Calculated properties

r2SCAN predicts that a Ga atom (neighbours O at 1.81, 1.91 and 1.96 Å; nearest metal Zn at 3.05 Å; 1.8 Å from the defect) with the most spin in its sphere at an O vacancy (charge +1; the missing O was bonded to 2 Ga and 1 Zn; nearest metals Ga at 1.8 Å, Zn at 2.0 Å, Ga at 2.6 Å, Ga at 3.0 Å and Zn at 3.5 Å) in amorphous InGaZnO4 (cooled at 3 K/ps) (remark: a learned potential made the glass; this form is never the stable one in HSE06) has a local s spin magnetization inside the PAW sphere of 0.135 electrons, a p component of the local spin magnetization in the PAW sphere of 0.115 electrons and a net spin of d character in the atom's projector augmented-wave sphere of 0.002 electrons.